| Formula | Symmetry | Case | Theory | Adsorption energy of N2 by HSE06 [eV] |
|---|---|---|---|---|
| lithium nickel vanadate (100) surface | P4122, No. 91 | slab: large | the study of adsorption in HSE06 (starting from r2SCAN+rVV10's structures) | -0.07 |